DFT results

Crystal; Space group; System; Theory; Remark; Result
pristine Si₀.₅Ge₀.₅(100) in the p(2×2) asymmetric-dimer configuration; -; one impact of a neutral 25 eV Ar atom, incident along the normal, aimed at a point 0.1 Å from the middle of the widest gap between the top atoms, on a line that passes 0.51 Å from Ge 2.9 Å below the top and 1.52 Å from Ge 4.3 Å below the top, slab at 0 K, depths below the host's highest atom, negative above it; r2SCAN molecular dynamics; one trajectory, not a mean; "distance from the projectile to the nearest atom at 1.2 fs 3.89 Å; distance from the projectile to the nearest atom at 7.1 fs 3.56 Å; distance from the projectile to the nearest atom at 13 fs 3.04 Å; distance from the projectile to the nearest atom at 19 fs 2.60 Å; distance from the projectile to the nearest atom at 25.2 fs 2.26 Å; distance from the projectile to the nearest atom at 32.2 fs 1.92 Å"
gas-phase reaction e + SiCl₂(SH) → SiCl(SH) + Cl⁺ + 2e; -; -; B2GP-PLYP-D3(BJ)//ωB97X-D3(BJ); not checked against measurements; 0 K thermochemical limit for the reaction 15.70 eV
(In, Nb) co-doped SrTiO₃ perovskite (1 In and 1 Nb on Ti sites per 4 f.u.); -; lowest-energy config. found, stress = 0, SG P1, pseudocubic a ≤ b ≤ c; PBEsol; the same calculation in PBEsol on the r2SCAN+rVV10 structure missed its lab check; "aa component of the electronic dielectric tensor 5.23; electronic dielectric constant ε∞ along b 5.24; ε∞ along c 5.29"
W(CO)₆ on clean Ru(0001); -; molecular adsorption, coverage 0.99 nm⁻²; rev-vdW-DF2; at best metastable, as a reacted form is lower in r2SCAN+rVV10; shortest bond from adsorbate W to surface Ru 2.72 Å
the aqueous cleavage of the Si-H bond of SiH(SiH3)2-H (a cluster model of silicon) by OH⁻; -; 2 further explicit waters, etchant at 1 mol/L, associative path; DLPNO-CCSD(T)/CBS//B3LYP-D4 plus ωB97M-V/SMD solvation; "this method missed its lab check; the change with temperature is unreliable; rough, as its top isn't a saddle"; log10 of the Eyring rate constant per bond (s⁻¹) at 80 °C and 1 M etchant 0.6
Si₃H₈* -> SiH₃SiHSiH₃* + H* on δ-Ni₂Si(100) with Ni termination, in the b < a < c setting; -; -; harmonic transition-state theory on r2SCAN+rVV10//rev-vdW-DF2; "the same calculation in rev-vdW-DF2 missed its lab check on barriers; the barrier may be too low, as DFT didn't follow the whole path; it probably has a faster way to split"; log10 of the reactive sticking coefficient at 300 °C 0.0
gaseous ZrMeF2⁻; -; singlet, anion of: difluoro(methyl)zirconium; PBE0-D3(BJ)//ωB97X-D3(BJ); -; singlet–triplet electronic energy gap (ET − ES) 0.28 eV
Mo(C6H6)2 adsorbed on bare Cu2O(111); -; coverage 0.81 per nm², reacted: split into MoC6H6O (with O from the surface, on O) and C6H6 (on Cu), 6 Mo-C bonds opened; HSE06-D3//r2SCAN+rVV10; "not checked against measurements; other products may be lower"; reactive chemisorption energy, gas-phase reference (negative = exothermic) -2.75 eV
reaction Al(CH3)(Cp)* → Al(CH3)* + (Cp)* on Al/Co-terminated CoAl(110); -; -; rev-vdW-DF2; -; "transition-state Al–C bond length for the bond being broken 3.11 Å; absolute value of the transition-state imaginary frequency, frozen slab 110 1/cm; total net Bader charge of the adsorbed species in the TS geometry -0.05 e; zero-point energy contribution to the forward activation barrier -0.02 eV"
reaction Al(N(CH3)2)2(acac)* → Al(N(CH3)2)2* + acac* on Al-terminated θ-CuAl2(001); -; acac: acetylacetonate; r2SCAN+rVV10//rev-vdW-DF2; "this method puts whole depositions too far uphill; the surface itself rearranges"; ΔrE for separately adsorbed species 0.18 eV
B–Rh pair (neutral atoms, isolated); -; lowest-energy state found, with respect to the isolated atoms; scalar-relativistic Hartree-Fock; not checked against measurements; "interaction energy at a separation of 0.125 Å 10306.2 eV; interaction energy at a separation of 0.15 Å 7463.5 eV; interaction energy at a separation of 0.2 Å 4404.5 eV; interaction energy at a separation of 0.25 Å 2828.7 eV; interaction energy at a separation of 0.3 Å 1866.7 eV; interaction energy at a separation of 0.35 Å 1268.0 eV"
amorphous In-Ga-Zn oxide (In:Ga:Zn = 1:1:2); -; "In atom (neighbours O at 2.05, 2.05, 2.13, 2.30 and 2.61 Å; nearest metal Zn at 3.15 Å; 6.39 Å from the defect) at an O vacancy holding one H (charge 0; as H on metal; the missing O was bonded to 1 Ga and 2 Zn; nearest metals Ga at 1.8 Å, Zn at 2.1 Å, Zn at 2.7 Å, Zn at 2.8 Å and Zn at 3.7 Å)"; HSE06 on r2SCAN geometries; "not checked against measurements; a learned potential made the glass; it may ionize in a larger cell; this method's Ga and In couplings were 30 to 70% too small in two measured radicals; the isotropic part lacks core polarization; this form is never the stable one in HSE06"; "isotropic hyperfine constant A_iso of ¹¹⁵In 91.0 MHz; principal value of A(¹¹⁵In) with the smallest magnitude 90.0 MHz; ¹¹⁵In hyperfine coupling tensor principal component (intermediate in magnitude) 90.0 MHz; principal value of A(¹¹⁵In) with the largest magnitude 94.0 MHz"
otherwise clean Ge(001)-2×1 with in-plane strain ε∥ = −1.5%; -; "reaction SiH2* → SiH* + H* (decomposition of an adsorbed fragment; the group's H moves to a surface Ge atom that is bonded to its site) bridging neighbouring atoms of two dimers in one row (Ge and Ge), periodic surface cell, 2.48 nm²"; transition-state theory on HSE06-D3(BJ)//r2SCAN+rVV10; r2SCAN+rVV10 missed its lab check on barriers; "log₁₀ of the first-order rate constant for barrier crossing at 300 °C, in s⁻¹ 3.1; log₁₀ of the first-order rate constant for barrier crossing at 400 °C, in s⁻¹ 4.6; log₁₀ of the first-order rate constant for barrier crossing at 500 °C, in s⁻¹ 5.7"
alpha-aluminum oxide; #167; molybdenum dopant on an aluminum site (Mo_Al); r2SCAN; -; "Mo–O nearest-neighbour bond length for charge 0 2.04 Å; Mo dopant offset from the lattice site at q = 0 0.01 Å; Mo–O nearest-neighbour bond length for charge -1 2.10 Å; Mo dopant offset from the lattice site at q = -1 0.08 Å; Mo–O nearest-neighbour bond length for charge -2 2.12 Å; Mo dopant offset from the lattice site at q = -2 0.06 Å"
iodine abstraction by the Si-terminated NiSi₂(111) surface (SiIN(C(CH₃)(NCH(CH₃)₂))(CH(CH₃)₂)* → SiN(C(CH₃)(NCH(CH₃)₂))(CH(CH₃)₂)* + I*); -; -; rev-vdW-DF2; this method missed its lab check; Ea from the adsorbed reactant 0.31 eV
Cd-substituted m-phase HfO₂ (P21/c) with a Cd cation fraction of 9.38% and a compensating O-vacancy fraction of 4.69%; -; σ = 0, single SQS configuration, Hf₂₉Cd₃O₆₁; r2SCAN; not checked against measurements; "min(apc, bpc, cpc) 5.138 Å; length of the middle pseudocubic axis 5.178 Å; longest edge of the pseudocubic cell 5.313 Å"